Simulation summary

With DFT-LDA, we obtain for CdZnSe2 in Cm an electron effective mass of 0.06 m₀.
With DFT-LDA, we obtain for trigonal Ag1 O2 Sc1 in P3m1, trigonal an electron effective mass of 0.42 m₀.
Calculations on a 2D sheet of S1 Se1 Sn1 with DFT (PBE) (remark: doubtful) yield an electron effective mass of 0.33 m₀.
Calculations on monoclinic Al1 N3 Sc1 Y1 in C2/c, monoclinic with DFT (PBEsol) (remark: doubtful) yield an electron effective mass of 0.28 m₀.
With DFT (PBEsol), we obtain for monoclinic Br3 Cl3 Cs2 Ge2 in Cm, monoclinic an electron effective mass of 0.14 m₀.
With DFT (r2SCAN), we obtain for rhombohedral Hf1 S8 Sn3 in R-3m, rhombohedral an electron effective mass of 0.41 m₀.
With RPBE, we obtain for rhombohedral Li2 Nb1 O6 Ta1 in R3, rhombohedral (remark: doubtful) an electron effective mass of 1.56 m₀.
With DFT (PBE), we obtain for rhombohedral Al2 Ba1 Hf1 O6 in R32, rhombohedral (at 4.5 GPa) an electron effective mass of 0.54 m₀.
Calculations on ZrWO5 in I4mm (on the lattice of TiWO5) with DFT (r2SCAN) yield an electron effective mass of 0.45 m₀.
With DFT (PBEsol), we obtain for monoclinic Ge1 O8 Si3 in C2/m, monoclinic (ε_biax = +1% in the (001) plane) an electron effective mass of 0.43 m₀.
With DFT (PBE), we obtain for Sc2In2AlN5 in R3m an electron effective mass of 0.38 m₀.
With DFT (r2SCAN), we obtain for monoclinic Cu5 Li3 O4 in C2, monoclinic (fixed In3Cu5O4 cell) (remark: doubtful: a control may not isolate what it is meant to, or may not be quite as described) an electron effective mass of 1.55 m₀.
With DFT-LDA, we obtain for trigonal As1 Bi1 K2 S6 Sn1 in P3, trigonal (ε_biax = +2% in the (0001) plane) an electron effective mass of 0.71 m₀.
With DFT (PBEsol), we obtain for orthorhombic Br2 Cs1 I1 Pb1 in Amm2, orthorhombic (-1.5% [100] uniaxial strain) an electron effective mass of 0.46 m₀.
With GLLB-SC, we obtain for orthorhombic As1 O4 P1 in Pnma, orthorhombic (ε_biax = -2% in the (100) plane) an electron effective mass of 1.27 m₀.
Calculations on orthorhombic Bi1 O4 Se2 Y3 in Amm2, orthorhombic (ε_biax = +0.5% in the (010) plane) with r²SCAN+rVV10 yield an electron effective mass of 0.92 m₀.
With DFT (r2SCAN), we obtain for OsSb2 in Pnnm (+2% uniaxial strain along [100]) an electron effective mass of 0.61 m₀.
Calculations on orthorhombic Ba3 O9 Sn1 Ti2 in Cmmm, orthorhombic with DFT (PBEsol) (remark: doubtful) yield an electron effective mass of 1.46 m₀.
With GLLB-SC, we obtain for cubic Cs2 I6 In1 K1 in Fm-3m, cubic (ε_biax = +2.4% in the (001) plane) an electron effective mass of 0.43 m₀.
Calculations on monoclinic Ge4 S1 Se2 Te1 in Pm, monoclinic (ε = +4.5% along [001], all other strain components zero) with DFT-LDA yield an electron effective mass of 0.26 m₀.
With TPSS, we obtain for tetragonal lead titanium oxide (+1.6% [110] uniaxial strain) (remark: doubtful) an electron effective mass of 0.79 m₀.
Calculations on trigonal Br6 Cd2 Zn1 in P-3m1, trigonal with DFT-LDA yield an electron effective mass of 0.23 m₀.
With DFT (PBEsol), we obtain for hexagonal CsCdBr3 (caesium cadmium bromide) in P63/mmc, hexagonal (-0.5% [0001] uniaxial strain) an electron effective mass of 0.30 m₀.
With r²SCAN+rVV10, we obtain for CsLiH4SO5 in Cm (+3% biaxial strain in the (001) plane, other dimensions held) an electron effective mass of 0.99 m₀.
With DFT (PBEsol), we obtain for trigonal S3 Se1 Te2 Zn6 in P3m1, trigonal (ε_biax = -1.6% in the (0001) plane) (remark: doubtful: the gap is so narrow that the bands may be inverted) an electron effective mass of 0.11 m₀.
Calculations on monoclinic Cd4 Hg1 Mg3 Se8 in Pm, monoclinic (+2% (010) biaxial strain, out-of-plane dimension fixed) with revPBE+D3 yield an electron effective mass of 0.12 m₀.
Calculations on orthorhombic Ba1 O6 Pb1 Zr2 in Pmm2, orthorhombic with vdW-DF (remark: doubtful) yield an electron effective mass of 0.68 m₀.
Calculations on rhombohedral In1 La1 O1 Te1 in R3m, rhombohedral with DFT (PBEsol) yield an electron effective mass of 0.37 m₀.
Experiment gives GaN (F-43m) an electron mass of 0.15 m_e (zincblende, band edge). Calculations on zinc-blende GaN in F-43m with PBEsol+SOC yield an electron effective mass of 0.14 m₀.
Calculations on orthorhombic Ge1 O8 Zr3 in Cmmm, orthorhombic with DFT (PBE) yield an electron effective mass of 0.70 m₀.
Calculations on monoclinic Al2 Nb1 S8 Ta1 in C2, monoclinic (ε_biax = +3% in the (001) plane) with revPBE yield an electron effective mass of 0.75 m₀.
Calculations on Cs3Cl2Br in P-6m2 with PBE+D3(BJ) yield an electron effective mass of 0.39 m₀.